Relaxed structures from a DFT study of interstitial C near the interface of Al2O3 on 4H-SiC(0001)

They can include metastable forms and reference structures, such as a clean host or a free molecule. Learned potentials proposed many of the starting structures, and made any amorphous part.

A periodic cell (Al50C76H4O81Si75, charge -1, net moment 1 μB), relaxed in r2SCAN:
286
Lattice="11.0974 0 0 -0.4268 11.0892 0 0.2194 0.2714 24.2736" pbc="T T T"
C 8.176 0.773 0.113
C 10.327 3.057 0.21
C 7.314 3.722 0.199
C 4.281 4.411 0.159
C 6.486 6.631 0.206
C 0.441 8.184 0.199
C 8.682 8.891 0.244
C 5.585 9.603 0.166
C 0.057 0.069 0.284
C 5.173 1.49 0.301
C 3.432 7.489 0.263
C 2.587 10.453 0.275
C 2.212 2.313 0.368
C 1.294 5.214 0.368
C 9.462 5.957 0.413
Si 4.741 6.161 0.748
Si 6.483 0.24 0.796
Si 8.606 2.497 0.783
Si 5.608 3.244 0.829
Si 6.897 8.376 0.771
Si 9 10.66 0.848
Si 0.457 1.818 0.878
Si 7.733 5.425 0.888
Si 1.707 6.994 0.86
Si 3.925 9.183 0.892
Si 0.872 9.876 0.877
Si 3.49 1.05 0.973
Si 2.639 4.032 0.994
Si 10.707 4.718 1.043
Si 9.917 7.676 0.979
C 6.469 0.271 2.713
C 8.601 2.499 2.714
C 5.605 3.241 2.734
C 4.742 6.192 2.679
C 6.922 8.413 2.685
C 9.024 10.646 2.745
C 3.472 1.038 2.816
C 0.491 1.786 2.771
C 2.621 4.006 2.837
C 7.739 5.447 2.771
C 1.757 6.95 2.765
C 9.891 7.686 2.829
C 3.898 9.178 2.766
C 0.916 9.908 2.767
C 10.722 4.722 2.872
Si 5.208 7.908 3.326
Si 1.755 0.542 3.414
Si 9.869 1.282 3.389
Si 6.894 2.002 3.359
Si 3.916 2.769 3.43
Si 9.002 4.212 3.424
Si 6.027 4.965 3.375
Si 3.055 5.742 3.407
Si 8.173 7.178 3.395
Si 2.188 8.676 3.409
Si 10.301 9.421 3.416
Si 7.316 10.136 3.367
Si 4.342 10.891 3.408
Si 0.914 3.494 3.456
Si 0.069 6.46 3.456
C 5.223 7.892 5.208
C 1.751 0.552 5.3
C 9.869 1.283 5.287
C 6.884 1.998 5.264
C 3.903 2.763 5.309
C 0.917 3.5 5.328
C 9.018 4.221 5.307
C 6.04 4.956 5.269
C 3.059 5.734 5.296
C 0.075 6.459 5.328
C 8.187 7.18 5.282
C 2.193 8.686 5.304
C 10.302 9.426 5.3
C 7.307 10.134 5.265
C 4.316 10.889 5.297
Si 6.451 0.274 5.915
Si 3.452 1.039 5.936
Si 0.473 1.779 5.941
Si 8.578 2.5 5.923
Si 5.618 3.236 5.92
Si 2.626 4.01 5.935
Si 10.727 4.733 5.943
Si 7.743 5.46 5.918
Si 4.779 6.189 5.913
Si 1.783 6.963 5.948
Si 9.889 7.695 5.934
Si 6.908 8.403 5.907
Si 3.951 9.117 5.854
Si 0.908 9.926 5.944
Si 9.002 10.647 5.916
C 4.207 8.856 7.646
C 6.412 0.256 7.795
C 3.4 1.147 7.809
C 0.453 1.802 7.824
C 8.563 2.504 7.808
C 5.619 3.211 7.805
C 2.61 4.048 7.814
C 10.726 4.744 7.821
C 7.764 5.46 7.797
C 4.81 6.108 7.793
C 1.792 6.981 7.823
C 9.919 7.705 7.811
C 6.982 8.377 7.788
C 0.804 9.971 7.818
C 8.956 10.663 7.797
Si 8.097 0.782 8.441
Si 5.139 1.499 8.445
Si 10.264 3.019 8.441
Si 7.312 3.759 8.447
Si 4.35 4.443 8.439
Si 9.458 5.992 8.444
Si 8.625 8.914 8.445
Si 10.63 11.17 8.441
Si 2.154 2.363 8.456
Si 1.334 5.264 8.456
Si 6.491 6.673 8.452
Si 3.544 7.322 8.454
Si 0.516 8.221 8.473
Si 5.714 9.583 8.452
Si 2.301 10.719 8.646
C 3.504 9.495 8.704
C 8.072 0.795 10.338
C 5.133 1.543 10.319
C 10.242 3.015 10.322
C 4.334 4.474 10.332
C 9.46 6.016 10.316
C 6.476 6.691 10.346
C 3.473 7.362 10.349
C 8.575 8.941 10.327
C 10.64 11.164 10.322
C 2.153 2.365 10.37
C 7.316 3.798 10.357
C 1.313 5.245 10.356
C 0.495 8.216 10.373
C 5.624 9.633 10.353
Si 3.768 9.23 10.646
C 2.407 10.637 10.552
Si 0.44 1.798 10.908
Si 8.531 2.508 10.901
Si 5.622 3.259 10.909
Si 2.614 4.06 10.948
Si 10.691 4.748 10.942
Si 8.941 10.674 10.918
Si 6.363 0.267 10.974
Si 7.793 5.536 11.031
Si 4.777 6.202 10.97
Si 1.766 6.945 10.962
Si 9.864 7.737 10.969
Si 6.865 8.412 11.014
Si 0.805 9.962 11.029
Si 3.425 1.174 11.052
H 0.477 1.728 12.385
O 10.616 4.686 12.529
H 4.781 6.14 12.462
O 3.624 9.259 12.481
O 6.124 0.282 12.601
O 8.419 2.46 12.566
O 5.651 3.234 12.585
O 2.793 4.077 12.629
O 1.816 6.891 12.631
O 9.74 7.89 12.628
O 6.911 8.251 12.614
O 9.032 10.754 12.555
O 3.647 1.282 12.721
O 8.036 5.667 12.673
O 0.746 9.729 12.667
Al 4.185 10.753 13.392
Al 4.082 2.985 13.553
Al 9.359 4.163 13.646
Al 8.126 7.417 13.564
Al 2.059 8.522 13.61
Al 10.145 9.454 13.694
Al 9.537 1.078 13.751
Al 6.91 2.428 13.788
Al 2.543 5.458 13.917
O 10.308 2.655 14.135
O 10.401 11.138 14.466
O 7.938 1.061 14.608
O 7.76 3.805 14.612
O 8.691 8.904 14.623
O 2.716 10.128 14.58
O 5.213 2.104 14.683
O 3.94 4.452 14.726
O 2.88 7.112 14.718
O 0.482 8.824 14.804
O 1.97 1.618 14.935
Al 1.032 10.989 14.864
O 1.272 4.549 14.962
O 9.771 5.283 15.044
Al 0.693 2.793 15.055
O 5.106 10.545 15.137
O 7.606 6.829 15.246
Al 7.956 5.16 15.74
Al 6.673 11.199 15.772
Al 0.149 5.5 15.972
Al 3.805 9.643 16.059
Al 4.746 1.379 16.208
Al 8.137 8.39 16.219
Al 4.451 4.406 16.407
Al 2.845 7.181 16.472
O 10.927 2.409 16.64
O 0.981 6.901 16.624
Al 0.369 8.625 16.612
O 0.563 10.659 16.64
O 6.237 4.403 16.774
O 4.54 8.028 16.804
O 6.392 1.374 16.917
O 2.317 8.896 16.869
O 7.353 10.02 16.886
O 3.449 11.148 17.029
O 4.054 2.784 17.116
O 9.691 8.449 17.164
O 8.9 5.084 17.32
O 3.263 5.554 17.263
Al 0.215 0.946 17.532
O 0.35 4.714 17.637
Al 6.836 2.95 17.687
O 7.286 7.453 17.718
Al 10.031 3.587 17.758
Al 1.909 10.459 17.86
O 8.516 2.644 18.092
Al 5.622 7.787 18.192
O 1.819 1.122 18.373
Al 1.888 5.178 18.401
Al 8.651 6.499 18.356
Al 3.278 2.114 18.546
O 9.64 11.242 18.534
O 0.576 9.061 18.624
Al 7.119 10.322 18.673
O 5.538 9.489 18.881
Al 9.898 9.078 18.983
O 10.612 2.646 19.25
O 2.389 3.563 19.188
Al 9.143 1.479 19.398
O 6.155 3.459 19.357
O 9.827 7.245 19.431
O 2.676 10.024 19.366
O 4.594 1.192 19.468
O 5.357 6.461 19.504
O 7.363 0.816 19.558
O 8.18 9.303 19.605
O 1.698 6.439 19.679
Al 4.301 10.476 19.663
O 8.135 5.517 19.757
Al 1.783 8.418 19.824
Al 6.475 5.117 19.927
Al 1.02 2.832 20.087
Al 5.92 2.042 20.444
O 3.393 8.138 20.582
Al 9.436 6.279 20.92
O 10.208 9.708 20.927
O 1.517 1.363 21.029
Al 4.428 6.892 21.049
O 9.617 1.162 21.199
O 0.696 4.17 21.179
Al 1.512 5.805 21.419
Al 8.525 9.183 21.399
O 4.522 10.328 21.428
Al 11.155 0.265 21.48
O 1.37 9.069 21.516
O 4.426 2.549 21.599
O 3.429 5.468 21.592
O 11.027 6.831 21.733
O 8.29 7.393 21.71
O 7.206 2.333 21.786
O 6.453 5.141 21.769
O 5.735 7.875 21.841
O 9.258 4.679 22.003
Al 3.031 9.33 22.027
O 7.278 10.353 21.964
Al 2.984 1.435 22.113
Al 8.262 0.938 22.376
Al 7.662 3.95 22.508
Al 0.006 8.505 22.53
Al 5.76 9.593 22.476
Al 3.94 4.055 22.605
Al 6.888 6.778 22.556
Al 10.856 4.187 22.723
O 2.756 10.953 23.021
O 0.397 0.351 23.132
O 3.525 8.032 23.107
O 9.386 9.144 23.103
O 2.601 2.81 23.165
O 1.239 5.246 23.211
H 5.365 1.751 23.482
H 9.737 6.276 23.599

A periodic cell (Al50C76H4O81Si75, charge +2), relaxed in r2SCAN:
286
Lattice="11.0974 0 0 -0.4268 11.0892 0 0.2194 0.2714 24.2736" pbc="T T T"
C 8.173 0.786 0.111
C 10.32 3.069 0.212
C 7.31 3.733 0.195
C 4.277 4.426 0.157
C 6.481 6.645 0.205
C 0.433 8.199 0.193
C 8.675 8.904 0.243
C 5.581 9.617 0.161
C 0.052 0.081 0.282
C 5.167 1.5 0.292
C 3.424 7.503 0.26
C 2.58 10.467 0.262
C 2.209 2.325 0.362
C 1.288 5.224 0.359
C 9.461 5.97 0.407
Si 4.735 6.177 0.727
Si 6.479 0.254 0.779
Si 8.601 2.508 0.771
Si 5.603 3.252 0.803
Si 1.695 7.007 0.839
Si 6.892 8.393 0.754
Si 8.995 10.674 0.837
Si 0.453 1.83 0.867
Si 7.734 5.438 0.864
Si 3.913 9.203 0.865
Si 0.867 9.887 0.864
Si 3.485 1.06 0.963
Si 2.633 4.043 0.977
Si 10.702 4.729 1.032
Si 9.912 7.69 0.966
C 6.462 0.288 2.712
C 8.594 2.512 2.715
C 5.596 3.247 2.718
C 4.736 6.219 2.694
C 6.913 8.438 2.682
C 3.877 9.206 2.746
C 9.021 10.663 2.743
C 3.466 1.05 2.815
C 0.487 1.797 2.77
C 2.614 4.015 2.832
C 7.742 5.463 2.758
C 1.743 6.961 2.76
C 9.879 7.699 2.83
C 0.908 9.918 2.765
C 10.717 4.733 2.87
Si 6.888 2.017 3.346
Si 6.037 4.963 3.306
Si 5.189 7.973 3.275
Si 1.749 0.55 3.402
Si 9.864 1.297 3.377
Si 3.908 2.779 3.411
Si 0.906 3.502 3.442
Si 8.999 4.221 3.408
Si 3.027 5.749 3.369
Si 0.054 6.469 3.442
Si 8.159 7.197 3.375
Si 2.179 8.686 3.386
Si 10.294 9.435 3.4
Si 7.316 10.163 3.351
Si 4.337 10.905 3.394
C 6.061 4.952 5.215
C 5.192 8 5.194
C 1.751 0.55 5.3
C 9.863 1.302 5.286
C 6.871 2.025 5.273
C 3.896 2.769 5.308
C 0.915 3.507 5.328
C 9.015 4.234 5.304
C 3.055 5.741 5.299
C 0.059 6.465 5.33
C 8.155 7.204 5.283
C 2.182 8.682 5.295
C 10.292 9.435 5.297
C 7.311 10.17 5.262
C 4.317 10.898 5.296
Si 4.812 6.244 5.571
Si 6.452 0.298 5.904
Si 3.458 1.038 5.917
Si 0.471 1.778 5.925
Si 8.571 2.517 5.92
Si 5.598 3.255 5.904
Si 2.622 3.996 5.924
Si 10.723 4.734 5.934
Si 7.754 5.474 5.89
Si 1.76 6.97 5.932
Si 9.865 7.709 5.913
Si 6.897 8.46 5.88
Si 3.882 9.175 5.903
Si 0.898 9.916 5.922
Si 9.012 10.669 5.905
C 5.218 6.363 7.401
C 6.433 0.29 7.798
C 3.451 1.04 7.809
C 0.451 1.767 7.813
C 8.547 2.522 7.817
C 5.586 3.279 7.816
C 2.559 3.963 7.825
C 10.715 4.723 7.823
C 7.779 5.46 7.791
C 1.692 6.949 7.833
C 9.839 7.709 7.798
C 6.892 8.49 7.788
C 3.876 9.153 7.824
C 0.895 9.903 7.815
C 9.001 10.676 7.796
C 4.267 6.081 8.186
Si 8.128 0.792 8.447
Si 5.168 1.518 8.439
Si 10.261 2.994 8.444
Si 8.597 8.972 8.447
Si 10.709 11.133 8.443
Si 2.143 2.234 8.459
Si 7.296 3.77 8.487
Si 1.297 5.209 8.489
Si 9.473 5.978 8.452
Si 6.722 6.792 8.491
Si 0.418 8.194 8.463
Si 5.582 9.669 8.482
Si 2.589 10.422 8.461
Si 4.207 4.246 8.596
Si 3.233 7.595 8.61
C 8.105 0.784 10.339
C 5.157 1.546 10.309
C 10.251 2.985 10.321
C 9.436 6.002 10.318
C 6.449 6.71 10.319
C 8.557 8.944 10.32
C 10.711 11.112 10.325
C 2.17 2.273 10.364
C 7.289 3.795 10.399
C 4.293 4.449 10.432
C 1.308 5.204 10.389
C 3.409 7.473 10.447
C 0.455 8.161 10.353
C 5.568 9.659 10.381
C 2.591 10.418 10.36
Si 0.448 1.755 10.918
Si 8.539 2.502 10.917
Si 8.983 10.662 10.931
Si 6.397 0.302 11
Si 3.463 1.056 10.967
Si 5.605 3.234 11.018
Si 2.565 3.982 11.021
Si 10.659 4.721 10.96
Si 4.747 6.221 10.967
Si 1.694 6.916 11.033
Si 9.833 7.725 10.981
Si 6.86 8.442 11.014
Si 3.867 9.204 11.028
Si 0.889 9.879 10.972
Si 7.771 5.535 11.055
H 0.482 1.719 12.39
O 10.54 4.672 12.536
H 4.777 6.209 12.452
O 6.187 0.378 12.626
O 3.582 1.129 12.626
O 8.421 2.445 12.568
O 9.731 7.901 12.625
O 6.892 8.289 12.601
O 0.886 9.664 12.606
O 9.066 10.742 12.559
O 5.559 3.15 12.668
O 2.692 3.994 12.684
O 7.962 5.729 12.669
O 1.791 6.867 12.679
O 3.771 9.302 12.661
Al 8.101 7.449 13.581
Al 4.266 10.893 13.556
Al 3.814 2.782 13.685
Al 9.337 4.104 13.692
Al 1.992 8.499 13.729
Al 10.189 9.438 13.724
Al 9.573 1.048 13.774
Al 6.889 2.341 13.753
Al 2.539 5.427 13.987
O 10.324 2.63 14.135
O 10.541 11.152 14.383
O 7.962 1.025 14.609
O 5.033 1.788 14.632
O 7.716 3.766 14.595
O 8.694 8.935 14.623
O 2.711 10.198 14.624
O 2.889 7.097 14.745
O 2.102 1.818 14.768
O 3.896 4.353 14.765
O 0.459 8.727 14.792
Al 1.145 11.162 14.882
O 1.233 4.601 14.98
Al 0.699 2.865 15.051
O 9.741 5.243 15.054
O 5.198 10.386 15.144
O 7.612 6.836 15.242
Al 7.91 5.145 15.739
Al 6.698 11.162 15.784
Al 0.102 5.531 16.007
Al 3.851 9.607 16.084
Al 8.149 8.396 16.234
Al 4.758 1.384 16.313
Al 4.442 4.414 16.441
Al 2.848 7.175 16.511
O 10.991 2.409 16.617
Al 0.385 8.625 16.621
O 0.627 10.76 16.601
O 0.986 6.899 16.661
O 6.241 4.398 16.751
O 4.532 7.997 16.841
O 2.317 8.902 16.843
O 6.429 1.399 16.881
O 7.386 10.02 16.915
O 3.507 11.112 17.044
O 9.712 8.47 17.145
O 4.072 2.792 17.16
O 8.883 5.07 17.316
O 3.256 5.545 17.277
Al 0.255 0.993 17.605
Al 6.873 2.963 17.691
Al 10.044 3.577 17.745
O 0.332 4.722 17.651
O 7.299 7.45 17.718
Al 1.935 10.471 17.854
O 8.549 2.625 18.086
Al 5.636 7.778 18.214
O 1.88 1.133 18.388
Al 1.871 5.195 18.415
Al 8.653 6.486 18.363
O 9.679 11.21 18.543
Al 3.3 2.154 18.615
O 0.586 9.093 18.595
Al 7.122 10.311 18.691
O 5.546 9.483 18.888
Al 9.903 9.1 18.968
O 10.673 2.574 19.189
O 2.389 3.591 19.214
O 6.178 3.461 19.348
Al 9.16 1.45 19.392
O 9.833 7.254 19.417
O 2.689 10.021 19.358
O 7.378 0.816 19.55
O 4.62 1.195 19.471
O 5.365 6.455 19.51
O 8.191 9.302 19.612
O 1.689 6.461 19.678
Al 4.309 10.474 19.664
O 8.144 5.513 19.766
Al 1.785 8.432 19.817
Al 6.483 5.117 19.936
Al 1.025 2.843 20.105
Al 5.943 2.044 20.442
O 3.394 8.144 20.582
Al 9.442 6.294 20.916
O 10.216 9.705 20.945
O 1.528 1.373 21.035
Al 4.425 6.895 21.043
O 9.631 1.173 21.192
O 0.668 4.188 21.168
Al 1.504 5.821 21.416
Al 8.525 9.187 21.399
O 4.519 10.341 21.43
Al 11.168 0.268 21.477
O 1.374 9.089 21.508
O 4.431 2.563 21.589
O 3.419 5.479 21.591
O 11.026 6.846 21.736
O 8.291 7.4 21.711
O 7.214 2.338 21.785
O 6.446 5.144 21.775
O 5.729 7.883 21.843
O 9.252 4.692 22.011
Al 3.033 9.337 22.017
O 7.28 10.364 21.961
Al 2.998 1.444 22.108
Al 8.271 0.945 22.365
Al 7.663 3.957 22.499
Al 6.886 6.785 22.546
Al -0.002 8.53 22.506
Al 5.762 9.604 22.463
Al 3.942 4.068 22.589
Al 10.844 4.196 22.717
O 2.754 10.963 23.021
O 0.392 0.363 23.134
O 3.515 8.044 23.109
O 9.376 9.157 23.11
O 2.611 2.817 23.165
O 1.231 5.246 23.208
H 5.356 1.753 23.472
H 9.747 6.293 23.593

A periodic cell (Al50C76H4O81Si75, charge -2), relaxed in r2SCAN:
286
Lattice="11.0974 0 0 -0.4268 11.0892 0 0.2194 0.2714 24.2736" pbc="T T T"
C 8.17 0.772 0.11
C 10.322 3.056 0.205
C 7.31 3.721 0.192
C 4.275 4.414 0.156
C 6.479 6.631 0.208
C 0.428 8.185 0.197
C 5.577 9.602 0.165
C 0.047 0.067 0.283
C 5.165 1.485 0.287
C 3.422 7.489 0.256
C 8.668 8.889 0.252
C 2.576 10.453 0.269
C 2.205 2.313 0.364
C 1.287 5.214 0.363
C 9.46 5.957 0.401
Si 6.476 0.238 0.796
Si 8.601 2.497 0.783
Si 5.601 3.237 0.819
Si 4.733 6.165 0.758
Si 6.882 8.374 0.786
Si 0.451 1.817 0.878
Si 7.733 5.426 0.882
Si 1.696 6.995 0.859
Si 3.913 9.183 0.889
Si 0.862 9.875 0.879
Si 8.991 10.658 0.852
Si 3.484 1.048 0.97
Si 2.632 4.032 0.992
Si 10.701 4.719 1.042
Si 9.906 7.675 0.985
C 6.463 0.267 2.706
C 8.599 2.497 2.707
C 5.601 3.23 2.71
C 4.734 6.198 2.688
C 6.898 8.411 2.7
C 9.014 10.643 2.744
C 3.467 1.038 2.809
C 0.486 1.783 2.766
C 2.616 4.005 2.83
C 7.742 5.446 2.754
C 1.742 6.952 2.756
C 9.873 7.683 2.833
C 3.879 9.184 2.757
C 0.904 9.906 2.765
C 10.718 4.72 2.866
Si 1.751 0.539 3.415
Si 9.865 1.279 3.391
Si 6.892 1.996 3.355
Si 3.914 2.771 3.425
Si 8.998 4.211 3.429
Si 6.036 4.95 3.35
Si 3.037 5.744 3.408
Si 8.15 7.175 3.406
Si 5.174 7.928 3.357
Si 2.177 8.674 3.408
Si 10.29 9.418 3.419
Si 7.307 10.133 3.377
Si 4.337 10.889 3.409
Si 0.909 3.493 3.457
Si 0.055 6.458 3.461
C 6.064 4.927 5.205
C 1.757 0.544 5.297
C 9.872 1.275 5.283
C 6.894 1.985 5.254
C 3.908 2.768 5.299
C 0.919 3.496 5.322
C 9.022 4.218 5.307
C 3.034 5.742 5.286
C 0.052 6.46 5.33
C 8.145 7.181 5.291
C 5.155 7.932 5.258
C 2.172 8.684 5.293
C 10.289 9.418 5.3
C 7.302 10.126 5.268
C 4.319 10.893 5.287
Si 4.799 6.155 5.846
Si 6.457 0.267 5.921
Si 3.469 1.046 5.926
Si 0.48 1.774 5.934
Si 8.585 2.497 5.924
Si 5.633 3.23 5.912
Si 2.632 4.016 5.936
Si 7.735 5.452 5.941
Si 9.847 7.689 5.936
Si 6.856 8.402 5.931
Si 3.874 9.171 5.937
Si 0.896 9.911 5.939
Si 8.999 10.639 5.92
Si 10.731 4.728 5.954
Si 1.76 6.97 5.957
C 5.07 5.857 7.574
C 6.443 0.228 7.804
C 3.45 1.092 7.802
C 0.483 1.781 7.81
C 8.594 2.49 7.807
C 5.67 3.142 7.784
C 2.632 4.034 7.805
C 10.768 4.736 7.831
C 7.823 5.446 7.812
C 1.672 7.014 7.825
C 9.819 7.707 7.807
C 6.834 8.402 7.802
C 3.809 9.29 7.81
C 0.875 9.928 7.821
C 8.99 10.642 7.8
Si 8.127 0.765 8.431
Si 5.197 1.484 8.422
Si 2.19 2.322 8.438
Si 10.297 3.009 8.428
Si 7.337 3.754 8.444
Si 4.397 4.393 8.39
Si 8.525 8.914 8.441
Si 10.698 11.145 8.434
Si 1.377 5.271 8.471
Si 9.471 5.963 8.453
Si 6.465 6.661 8.476
Si 0.396 8.205 8.459
Si 5.547 9.597 8.485
Si 2.568 10.496 8.458
Si 3.206 7.723 8.64
C 4.502 6.63 8.694
C 8.111 0.775 10.33
C 5.181 1.528 10.298
C 2.176 2.32 10.345
C 10.275 2.997 10.311
C 4.348 4.394 10.282
C 9.482 5.994 10.332
C 8.532 8.942 10.325
C 10.7 11.138 10.318
C 7.34 3.775 10.371
C 1.352 5.249 10.377
C 6.554 6.659 10.384
C 0.407 8.202 10.36
C 5.554 9.638 10.411
C 2.57 10.5 10.373
C 3.254 7.642 10.534
Si 4.679 6.278 10.583
Si 3.468 1.119 10.945
Si 0.47 1.779 10.894
Si 8.563 2.493 10.878
Si 5.631 3.26 10.91
Si 2.659 4.036 10.921
Si 10.723 4.735 10.942
Si 8.978 10.651 10.903
Si 6.4 0.288 10.985
Si 1.667 6.976 11.05
Si 9.813 7.734 10.96
Si 6.843 8.374 11.018
Si 3.822 9.254 11.049
Si 0.879 9.913 10.954
Si 7.813 5.513 11.06
H 4.582 6.162 12.162
H 0.494 1.722 12.373
O 10.637 4.647 12.53
O 9.07 10.74 12.546
O 6.208 0.435 12.637
O 3.61 1.239 12.628
O 8.456 2.421 12.552
O 5.644 3.2 12.6
O 2.788 4.052 12.615
O 9.727 7.907 12.627
O 6.911 8.26 12.628
O 0.866 9.72 12.613
O 8.098 5.622 12.717
O 1.708 6.88 12.726
O 3.746 9.412 12.701
Al 4.04 2.969 13.515
Al 4.242 10.99 13.523
Al 9.332 4.166 13.615
Al 8.125 7.419 13.565
Al 9.561 1.085 13.73
Al 6.921 2.324 13.693
Al 2.009 8.539 13.683
Al 10.145 9.463 13.678
Al 2.574 5.488 13.87
O 10.303 2.662 14.142
O 10.445 11.146 14.432
O 7.968 1.03 14.614
O 5.066 1.892 14.603
O 7.725 3.746 14.6
O 8.696 8.916 14.633
O 3.948 4.424 14.718
O 2.908 7.148 14.731
O 2.685 10.213 14.668
O 0.463 8.806 14.789
O 1.984 1.691 14.931
Al 1.057 11.074 14.884
Al 0.689 2.844 15.04
O 1.286 4.584 14.953
O 9.757 5.252 15.049
O 5.14 10.506 15.185
O 7.616 6.825 15.252
Al 7.935 5.131 15.705
Al 6.69 11.201 15.792
Al 0.146 5.516 15.946
Al 3.801 9.644 16.074
Al 4.723 1.373 16.238
Al 8.137 8.39 16.221
Al 4.427 4.416 16.401
Al 2.84 7.188 16.481
O 10.932 2.421 16.635
O 0.972 6.913 16.619
Al 0.362 8.638 16.6
O 0.558 10.681 16.64
O 6.211 4.409 16.761
O 4.524 8.028 16.837
O 6.385 1.41 16.889
O 2.304 8.901 16.886
O 7.364 10.029 16.912
O 4.044 2.79 17.119
O 3.461 11.141 17.079
O 9.692 8.463 17.162
O 8.857 5.065 17.312
O 3.245 5.556 17.263
Al 0.208 0.964 17.539
O 0.326 4.734 17.625
Al 6.834 2.973 17.674
Al 10.017 3.593 17.738
O 7.279 7.46 17.726
Al 1.896 10.462 17.874
O 8.508 2.639 18.086
Al 5.615 7.79 18.21
Al 8.629 6.478 18.348
O 1.813 1.132 18.379
Al 1.863 5.188 18.394
O 9.637 11.253 18.539
Al 3.269 2.125 18.553
O 0.567 9.07 18.631
Al 7.117 10.32 18.69
O 5.535 9.494 18.895
Al 9.89 9.064 18.98
O 10.604 2.655 19.239
O 2.371 3.574 19.183
Al 9.134 1.486 19.394
O 6.148 3.465 19.351
O 9.814 7.23 19.415
O 2.657 10.041 19.389
O 4.587 1.201 19.473
O 5.35 6.463 19.515
O 7.355 0.819 19.555
O 8.181 9.301 19.613
O 1.685 6.445 19.676
Al 4.289 10.482 19.663
O 8.122 5.508 19.757
Al 1.775 8.42 19.827
Al 6.462 5.118 19.935
Al 1.006 2.838 20.085
Al 5.915 2.048 20.441
O 3.393 8.144 20.569
Al 9.426 6.275 20.914
O 10.204 9.705 20.936
O 1.505 1.371 21.029
Al 4.417 6.9 21.063
O 9.608 1.168 21.194
O 0.683 4.176 21.174
Al 1.499 5.809 21.419
Al 8.519 9.182 21.408
O 4.517 10.332 21.428
Al 11.144 0.268 21.477
O 1.365 9.052 21.519
O 4.417 2.559 21.594
O 3.417 5.471 21.588
O 11.012 6.833 21.726
O 8.279 7.39 21.701
O 7.2 2.336 21.779
O 6.444 5.143 21.772
O 5.733 7.881 21.84
O 9.251 4.678 21.996
Al 3.024 9.334 22.024
O 7.271 10.358 21.959
Al 2.976 1.441 22.11
Al 8.256 0.941 22.378
Al 7.657 3.951 22.508
Al -0.007 8.507 22.534
Al 5.754 9.597 22.479
Al 3.93 4.062 22.608
Al 6.882 6.781 22.561
Al 10.847 4.191 22.724
O 2.739 10.955 23.01
O 0.377 0.339 23.129
O 3.519 8.026 23.094
O 9.366 9.134 23.107
O 2.591 2.814 23.159
O 1.23 5.251 23.204
H 5.357 1.733 23.468
H 9.745 6.284 23.589
